Simulation summary

formula, system, method, remark, total energy minus that of the AbbA BccB stacking sequence [meV per unit cell]
a parallel bilayer of GaSe-type AlSe on GaSe in AbbA CaaC stacking, "sites lettered from the bottom, anions in capitals, strained to a common lattice", HSE06-D3(BJ) on r²SCAN+rVV10 geometries, "not checked against measurements; sensitive to the layer spacing, which this method didn't relax", -0.61